First-principles data

a-InGaZnO4 (cooling rate 270 K/ps), Ga atom (bonded to 5 O; 3.98 Å from the defect) at an O vacancy holding two H (charge +2; as one H on metal and a hydroxyl; the missing O was bonded to 3 Zn; nearest metals Zn at 1.8 Å, Zn at 2.2 Å, Zn at 2.5 Å, Zn at 3.2 Å and In at 3.7 Å) | HSE06 on r²SCAN geometries (remark: such values missed their lab check; a learned potential made the glass) | nuclear quadrupole coupling constant C_Q of ⁷¹Ga 14.2 MHz